formula & space group & method & density of states at the Fermi level [states/eV per atom] \\
\hline
HfWS$_{3}$Se & No. 156 & TPSS & 0.252 \\